{"formula": "V_N near the Al2SiO5/GaN(0001) interface", "case": "1.5-Å depth in GaN relative to interface 1, (0001) (Ga-polar) GaN face adjoining Al2SiO5, bonded to 4 Ga atoms", "xc": "HSE", "remark": "one site in one model; one charge is only metastable; the defect moves or rebonds away from this site; this method missed its lab check", "Fermi level position above the GaN VBM where the stable charge state changes between +1 and 0 [eV]": 3.44, "(+1/0) charge transition level below the CBM of GaN [eV]": -0.23, "Et − Ev (+1/0), a-Al2SiO5 [eV]": 4.22, "separation between the amorphous Al2SiO5 conduction-band edge and the +1/0 trap level, EC − Et [eV]": 1.49}
{"formula": "ZnO", "case": "Ir_Zn defect, charge +2, spin 1/2, about Cs symmetry, nucleus: Zn with 4 O at 1.94 to 2.01 Å, 3.5 Å from the atom with the most spin, mean of 2 alike", "xc": "r2SCAN on HSE06 geometries", "remark": "sensitive to the k-mesh; the isotropic part lacks core polarization", "⁶⁷Zn isotropic hyperfine interaction A_iso [MHz]": 15.0, "⁶⁷Zn anisotropic hyperfine constant b (A∥ = a + 2b) [MHz]": 1.98}
{"formula": "cubic BN", "sg": "F-43m, cubic", "case": "nearest-neighbor Mg_B–Mg_B pair, charge -1, spin 1/2, about C2v symmetry, nucleus: B with 4 N at 1.53 to 1.58 Å, 4.05 Å from the atom with the most spin, mean of 2 alike", "xc": "r2SCAN on HSE06 geometries", "remark": "in a test radical the isotropic part was over 25% off the all-electron value", "¹¹B Fermi contact term A_iso [MHz]": -3.65, "dipolar hyperfine coupling T of ¹¹B (A∥ = a_iso + 2T) [MHz]": 1.08}
{"formula": "tetragonal (P42/nmc) ZrO2 with La on 3.12% of the cation sites, Sc on 3.12% of the cation sites and compensating vacancies on 1.56% of the O sites", "case": "stress-free, one quasi-random Zr30LaScO63 cell", "xc": "r2SCAN+rVV10", "remark": "not checked against measurements", "mean electronic dielectric constant": 5.05}